DFT results

According to DFT-HSE06, Ga3Sn in Pm-3m, No. 221 has a volume of 21.3 Å³/atom. According to r2SCAN+D3(BJ)-ATM, Li2CdI4 in P-42m, No. 111 has a volume of 36.0 Å³/atom.